Simulation summary

## SiHN(CH3)2 adsorbed on Mo(321)
rev-vdW-DF2 results
remark: this method missed its lab check
formation energy (against CH4(g), NH3(g), SiH4(g) and H2(g)): -1.12 eV